GePbC2 [P-4m2] / GW (G₀W₀@PBE) / calculated VBM–CBM gap: 0.93 eV
cubic ZnTe [F-43m, cubic], +1.5% biaxial strain in the (001) plane / HSE06 / calculated VBM–CBM gap: 2.13 eV [expt.: unstrained ZnTe (cubic, F-43m): band gap = 2.26 eV (300 K)]